First-principles data

According to r2SCAN meta-GGA, vacancy-mediated In diffusion in cubic TiRu (Pm-3m, cubic) (replacing titanium, with a titanium-site vacancy as its partner) (remark: not checked against measurements) has a solute–vacancy binding energy (positive = attractive) of -0.09 eV.

At the ωB97X-D3(BJ) level, gaseous NbF5(thf) (name: pentafluoro(tetrahydrofuran)niobium) shows a Hirshfeld charge of the niobium atom of 1.03 e, a least positive Hirshfeld partial charge among the fluorine atoms of -0.27 e, a maximum F partial atomic charge (Hirshfeld) of -0.23 e and a summed Hirshfeld atomic charges of the THF ligand of 0.27 e.

According to r2SCAN meta-GGA, vacancy-mediated Ti diffusion in cubic AlMo3 (Pm-3n, cubic) (at a Mo lattice site with a paired Mo vacancy, rich limits bounded by the pure elements or by spontaneously forming vacancies, no competing compounds included) (remark: this method missed its lab check; an upper bound; diffusion in real samples may be far faster) has an activation energy of diffusion with equilibrium vacancies, Mo-rich of 6.81 eV and an activation energy of diffusion with equilibrium vacancies, Al-rich of 6.46 eV.

According to r2SCAN ΔSCF, an O atom (neighbours Ga at 1.84 Å (which has 4 O), Zn at 2.04 Å (3 O), Zn at 2.06 Å (4 O), Zn at 2.10 Å (5 O); 2.65 Å from the defect) at an O vacancy (charge 0; the missing O was bonded to 1 Ga and 2 Zn; nearest metals Ga at 1.5 Å, Zn at 1.6 Å, Zn at 2.5 Å, Ga at 3.2 Å and Ga at 3.5 Å) in amorphous Ga-Zn mixed oxide with a molar Ga-to-Zn ratio of 5:1 (remark: not checked against measurements; a learned potential made the glass) has an O 1s core-level binding energy shift relative to the O average in the defect-free film of -0.09 eV.

At the r2SCAN + T-matrix and Boltzmann transport level, a Cr-on-Ga substitution in monoclinic gallium oxide (octahedrally coordinated Ga site, +1 charge state, spin with 2 unpaired electrons, without carrier scattering, averaged over crystal directions) (remark: this method missed its lab check on dopants that give free carriers; the defect's scattering is probably a little low; leaves out scattering by the defect's spin or reorientation; the change in the bonds probably reaches beyond the atoms calculated) shows a critical defect density n_c for a 10% loss of lattice thermal conductivity (LTC) at 300 K of 9.7e+19 per cm³.

At the LAK on r2SCAN geometries level, an In atom (bonded to 5 O; 3.12 Å from the defect) at an O vacancy holding two H (charge 0; as two H on metals; the missing O was bonded to 4 In; nearest metals In at 2.2 Å, In at 2.2 Å, In at 2.3 Å, In at 2.4 Å and Ga at 3.7 Å) in amorphous In-Ga mixed oxide with a molar In-to-Ga ratio of 2:1 (remark: such values missed their lab check, which had only other elements; a learned potential made the glass; the sign means little, as η is near 1) shows a ¹¹⁵In quadrupole coupling C_Q (eQV_zz/h) of -174 MHz.

At the HSE06-D3(BJ)//r2SCAN+rVV10 with a ωB97M-V cluster correction level, the reaction N-H* + Sn(tBu)(NMe2)3 → N-Sn(tBu)(NMe2)2* + HNMe2 (first ligand exchange) on β-Si3N4(0001) slab with 6.0 NH2 and 6.0 NH surface sites per nm² (periodic cell with a 1.50 nm² cross section) (remark: not checked against measurements) shows an initial-state adsorption energy ΔE_ads (negative if energetically favourable) of -1.01 eV, a final-state energy with the by-product desorbed, referenced to the isolated reactants of -0.80 eV and a net energy change for adsorption plus surface reaction, starting from separated reactants and excluding product desorption of -0.04 eV.

According to r2SCAN+rVV10 on rev-vdW-DF2 geometries, an ordered monolayer of the thiol C18H38S (R-SH → RS* + ½ H2, R = octadecyl) on clean ZrN(100) (remark: this kind of calculation missed its lab check) has a packing density with the lowest energy per molecule among 3.18, 3.82 and 4.77 of 3.82 molecules/nm².

At the HSE06 + one-dimensional multiphonon theory level, a Tc-on-Sn substitution in rutile tin dioxide (P42/mnm, tetragonal) (total magnetization (μB): 2 for q = +1, 3 for q = 0) (remark: depends on where the coupling is taken; such values missed their lab check badly, and real capture can be far faster) shows a direct non-radiative multiphonon capture cross-section for holes at 300 K, defect initially in charge state 0 of 8.8e-20 cm², a direct non-radiative multiphonon capture cross-section for holes at 150 K, defect initially in charge state 0 of 8.3e-20 cm², a direct non-radiative multiphonon capture cross-section for holes at 450 K, defect initially in charge state 0 of 1.2e-19 cm², a C_p (300 K, direct multiphonon capture, defect charge q = 0 before capture) of 8.7e-13 cm³/s and an activation energy of the hole capture cross section near 300 K for charge state 0 of 0.01 eV.

At the r2SCAN meta-GGA level, Ge on Si's site at the Si core of the 90° Shockley partial in SiC (F-43m) (Burgers vector 1/6⟨112⟩, line along ⟨110⟩, glide plane (111), core structure: glide set, with the double-period reconstruction, one defect per 12.3 Å of line) (remark: this method missed its lab check in Si) shows a defect–dislocation interaction energy at defect charge q = 0, with attraction counted as positive of 0.30 eV.

According to r2SCAN meta-GGA, a Zn atom (bonded to 4 O; 3.48 Å from the defect) at an O vacancy with one H 4.1 Å away (charge -1; as H on metal; the missing O was bonded to 1 In and 3 Zn; the metals nearest to the vacant site are In at 1.4 Å, Zn at 1.8 Å, Zn at 2.1 Å, Zn at 2.7 Å and Zn at 3.3 Å) in amorphous In-Zn oxide (In:Zn = 1:3) (remark: not checked against measurements; a learned potential made the glass; it may ionize in a larger cell; metals trap two of the electrons, and in HSE06 such forms are almost never as stable as charge +1; without the cell's charged background, about 0.2 eV higher per unit of positive charge; with the core hole its sign may differ) has a Zn 1s binding energy shift in the initial-state approximation, relative to the Zn mean in the pristine film of 0.03 eV and an initial-state chemical shift of the Zn 1s XPS binding energy from the same atom's defect-free value of -0.10 eV.

According to rev-vdW-DF2, the reaction Mo(C6H6)2* → Mo(cyclo[CCHCHCHCHCH])(C6H6)* + H* on Mo(110) precovered with 9.1 CO per nm² (1.75 nm² cell) (remark: this method missed its lab check on clean surfaces' barriers; the program warned about an electronic state; the barrier may be too low, as DFT didn't follow the whole path; DFT didn't follow the whole path) has an E_a from the adsorbed reactant of 0.87 eV.

According to HSE06 hybrid DFT, V_Si near the SiO2/Si0.75Ge0.25(110) interface (Si0.75Ge0.25 pseudomorphic to Si) (interface 1, 8.7 Å into Si0.75Ge0.25, 4×Si coordination) (remark: one site in one model; one charge is only metastable; a nearby site is lower; a lower state of another sort isn't counted; not converged with the cell's size; this method missed its lab check) has a vertical CTL from q = +1 to q = 0 with respect to the Si0.75Ge0.25 VBM of 0.07 eV, a lattice relaxation energy following the vertical +1 → 0 transition of 0.33 eV and a ΔQ between the relaxed geometries of charge states +1 and 0 of 10.3 amu^½ Å.

At the HSE06-D3(BJ)//r2SCAN+rVV10 level, the reaction AsH2C(CH3)3(g) → AsHC(CH3)3* + H* (dissociative adsorption) at the two atoms of one dimer (bare Ge and bare Ge) on otherwise Cl-terminated Ge(001)-(2×1) (2.56 nm² slab cell) (remark: r2SCAN+rVV10 missed its lab check on barriers) shows an activation energy with respect to the adsorbed reactant of 1.13 eV, a transition-state energy relative to the separated reactants of -0.99 eV and a reverse barrier of 1.08 eV.

At the r2SCAN+rVV10 level, the reaction Ga(CH3)3(g) → Ga(CH3)2* + CH3* (dissociative adsorption; Ga(CH3)2 goes to the Ge atom and CH3 to the Sn atom) at neighbouring atoms of two dimers in one row (bare Ge and bare Sn) on otherwise H-terminated Ge(001)-(2×1) (2.56 nm² slab cell) shows a Ga-Ge bond length of the newly formed bond in the product of 2.44 Å and a C-Sn bond length of the newly formed bond in the product of 2.17 Å.

According to PBE0-D3(BJ)//ωB97X-D3(BJ), the gas-phase ion-pair formation e⁻ + Ge(hmds)(OH) → Ge(hmds)⁺ + OH⁻ + e⁻ (hmds: bis(trimethylsilyl)amido) (remark: not checked against measurements) has a thermochemical threshold at 0 K of 8.30 eV.

At the HSE06 hybrid DFT level, C substituting for O, with H added, near the a-Al2O3/a-InGaZn4O7 interface (depth in a-Al2O3 = 0.3 Å, relative to interface 1) (remark: one site in one model) shows a net spin magnetic moment in charge state +4 of 1 Bohr magnetons and a max. Hirshfeld spin per atom (C, q = +4) of 0.41 Bohr magnetons.

According to G0W0@ωB97X-D3(BJ)//ωB97X-D3(BJ), gaseous Ru(chd)(CO) (name: carbonyl(1,3-cyclohexadiene)ruthenium) (remark: not checked against measurements) has an electron binding energy of occupied level 1, numbered downward from the highest with degenerate levels taken together of 7.6 eV, an electron binding energy of occupied level 2, numbered downward from the highest with degenerate levels taken together of 7.7 eV, an electron binding energy of occupied level 3, numbered downward from the highest with degenerate levels taken together of 8.1 eV, an electron binding energy of occupied level 4, numbered downward from the highest with degenerate levels taken together of 8.6 eV, an electron binding energy of occupied level 5, numbered downward from the highest with degenerate levels taken together of 9.5 eV and an electron binding energy of occupied level 6, numbered downward from the highest with degenerate levels taken together of 11.1 eV.

At the ωB97M-V/SMD//B3LYP-D4 level, the intermediate in the aqueous oxidation of the Si-Si bond of SiHF2-SiH3 (a cluster model of silicon) by H2O2 with NH3 (3 further explicit waters, etchant at 1 mol/L, its parts already together, multistep oxidation; at this point: adduct) shows a Si-Si WBO (bond to leaving group) of 0.88, an IAO net charge q(Si) of the central atom of 1.32 e, an IAO atomic charge on the departing Si atom of 0.28 e and a Wiberg bond order (WBO) of the new silicon–oxygen bond of 0.53.

According to r2SCAN meta-GGA, an isolated [010] nanowire with a diameter of 0.93 nm, made of orthorhombic Ru2Si (Pnma, orthorhombic) (wire stoichiometry Ru14Si7, 21-atom 1D unit cell, axial current, 300 K, resolved by projection on spheres around the atoms) (remark: magnetic here, unlike the bulk, perhaps spuriously; functionals differ widely on its moments; another spin state competes) has a ballistic conductance fraction at undercoordinated sites of 83.0 %.

According to PBEsol ΔSCF on r2SCAN+rVV10 geometries, a Cl atom (bonded to Si of the surface; one of 2 alike) of reacted Cl2 (split into 2 × Cl (on Si)) on bare Si0.5Ge0.5(100), with buckled dimers (p(2×2)) (coverage 0.82 per nm²) (remark: one random arrangement of the alloy; other products may be lower) has a Cl 2p3/2 core-level binding energy (CLBE, from the surface's pre-adsorption vacuum level, aligned to one measured peak) of 203.58 eV.

At the r2SCAN on r2SCAN+rVV10 geometries level, an O atom (bonded to Mo) of intact adsorbed MoOCl4 on bare Rh(111) (coverage 1.01 per nm²) (remark: at best metastable, as a reacted form is lower; a charge-transfer final state, so the main line may lie higher) shows a QTAIM charge of O in the presence of the core hole, including the hole's charge of -0.56 e and a number of electrons gained by the adsorbate on core-hole formation from Bader analysis, which overestimates the charge transfer of 0.95.

According to HSE06+D3(BJ), an S vacancy with added O near the interface of amorphous SiO2 on monolayer MoS2 (1.5 Å into the monolayer MoS2 from interface 1) (remark: one site in one model; shallow levels aren't counted) has a lowest-energy charge state throughout the monolayer MoS2 gap of 0.00 e.

According to r2SCAN+rVV10, an orthorhombic (Pca2_1) Hf0.5Zr0.5O2(001) ferroelectric capacitor with Ti-terminated TiN(111) electrodes at zero bias (8 cation layers, ordered alloy, rock-salt TiN pseudomorphic to the film, abrupt, single domain, P = 0 for cubic fluorite, electrode metal of the first plane at the top interface substituted by Al, P pointing at the top interface) (remark: not checked against measurements; the film became distorted at an interface) has an out-of-plane polarization P_z of the film's central structure, evaluated at zero field with cubic fluorite as the reference of 48.7 μC/cm², a displacement field D in the middle of the film of 46.8 μC/cm², an out-of-plane strain ε_zz in the middle of the film (vs. bulk at the same in-plane lattice constants) of 0.1 % and a mean out-of-plane polar cation–anion displacement δ_z in the bulk crystal of 0.29 Å.

At the LAK on r2SCAN geometries level, an O atom (bonded to 1 Ga and 2 Zn; 3.78 Å from the defect) at an O vacancy holding one H (charge +1; as H on metal; the missing O was bonded to 1 Ga and 3 Zn; nearest metals Ga at 1.8 Å, Zn at 2.0 Å, Zn at 2.3 Å, Zn at 3.1 Å and Ga at 3.4 Å) in amorphous Ga-Zn mixed oxide with a molar Ga-to-Zn ratio of 1:2 (remark: such values missed their lab check; a learned potential made the glass; includes a lasting rearrangement of the glass) shows a ¹⁷O QCC (C_Q) of 4.10 MHz.

At the r2SCAN+rVV10 on rev-vdW-DF2 geometries level, an ordered monolayer of the phosphonic acid C6H2F5O3P (R-PO(OH)2 → RPO3H* + ½ H2, R = pentafluorophenyl) on bare Cu(100) (3.16 molecules per nm², 2 per cell) (remark: not checked against measurements) shows a per-molecule reaction energy ΔE_r (from the uncoated surface and gaseous reactant, ΔE_r < 0 favorable) of -2.35 eV and a Φ_bare of 4.65 eV.

At the RPBE//r2SCAN+rVV10 level, fluorinated MgO(111), with 13.1 bridging F per nm², after adsorbing 1.1 HF per nm² (0.92 nm² cell) shows a vacuum level offset between the modified and unmodified surfaces (modified minus unmodified), referenced to the bulk-like region of the slab of 0.79 eV.

At the r2SCAN+rVV10 on r2SCAN geometries level, (100) cleavage of cubic CaF2 (calcium fluoride) (Fm-3m, cubic) (fluorite type, stepped separation surface, surface cell 3.84 × 7.69 Å) (remark: not checked against measurements; may depend on the slab's thickness) shows a relaxed work of separation W_sep for the lowest-energy structure found with r2SCAN (both surfaces combined) of 2.20 J m⁻².

According to r2SCAN+rVV10//rev-vdW-DF2, Ir(CH2CHCH2)3* dissociation to Ir(CH2CHCH2)2(CH2CHCH)* + H* on NH/Ir(111) with 3.7 NH species/nm² (simulation cell of 1.61 nm² in the surface plane) (remark: the same calculation in rev-vdW-DF2 missed its lab check on clean surfaces' barriers; the layer rearranges into a lower form than its reference; counts from the reactant's rearranged layer; the top may be too high, as its layer is in a higher form than the reactant's; the search may have missed a lower arrangement of the layer; the barrier may be far too high, as the top wasn't joined to the reactant; the barrier may be too low, as DFT didn't follow the whole path; no saddle, as the path falls straight to the products) has a top of the proposed energy profile, referenced to the adsorbed reactant of 0.56 eV.

According to rev-vdW-DF2//r2SCAN+rVV10, the reaction H2S(g) → SH* + H* (dissociative adsorption) at the two atoms of one dimer (bare As and bare As) on clean AlAs(001) in its c(4×4)-β reconstruction (dimer in the middle of its block, 1.28 nm² surface cell) (remark: not checked against measurements) has an initial-state adsorption energy ΔE_ads (negative if energetically favourable) of -0.20 eV and a product energy relative to the isolated reactants of 0.77 eV.

According to RPBE//rev-vdW-DF2, the SiI2N(CH3)2 adsorbate on a Si/Ti-terminated (131) slab of C54-type TiSi2 (bulk axes a < b < c) (remark: the same calculation in rev-vdW-DF2 missed its lab check; an adsorbate has partly split; some starts fell apart, so it may be short-lived) has a formation energy relative to CH4(g), NH3(g), SiH4(g), HI(g) and H2(g) of -0.38 eV.

At the r2SCAN+rVV10 level, the band of the O-H stretch of weakly hydrogen-bonded OH bonded to Si (mixed with the O-H stretch of hydrogen-bonded OH bonded to Si; one mode per cell) at the reacting site before the step O-H* + O-Si(nPr)Cl2* → (O)2Si(nPr)Cl* + HCl (earlier: Si(nPr)Cl3 binds at O-H and loses Cl as HCl) on amorphous SiO2 with 4.1 OH per nm² (1.5 nm² cell) (remark: not checked against measurements; one small patch, and a learned potential made the glass) shows a surface-normal component of the infrared intensity per cell of 53 km/mol.